DFT results

| compound | symmetry | system | theory | remark | result |
|---|---|---|---|---|---|
| YSc2GaN4 | Pm | neutral yttrium on the gallium site, relative to the pure elements, supercell of 32 atoms | rev-vdW-DF2 | doubtful: it includes the strain energy of another functional's geometry | defect formation energy -2.73 eV |
| La2RhIn8 | Cmmm | indium-site tin (site 1 of 3), 1-in-24 replacement | r2SCAN | - | lattice constant a 6.680 Å; lattice constant b 6.703 Å; lattice constant c 12.39 Å; mean distance from the doped site to its 12 nearest neighbours 3.371 Å; change in volume per atom 0.055 % |
| fluorite-type RaF2(110) surface | - | 9.0 Å slab | PBEsol | - | calculated smallest direct gap 5.377 eV |
| WCo5Al4(110) surface | P4/mmm | 3.9 Å slab | PBEsol | - | work function 4.63 eV |